Simulation summary

| formula | symmetry | theory | remark | result |
|---|---|---|---|---|
| monoclinic NbNiPTa | No. 11 | r2SCAN | - | resistivity times mean free path along worst axis 25.7 ×10⁻¹⁶ Ω m² |
| orthorhombic Ca₃P₄Pd₄ | No. 47 | r2SCAN | metallic, and in good metals electrons carry most of the heat | bulk over shear modulus 2.18; longitudinal sound speed 5.50 km/s; transverse sound speed 2.93 km/s; mean sound speed 3.28 km/s; Debye temperature 370 K; minimum lattice thermal conductivity 0.91 W/(m K) |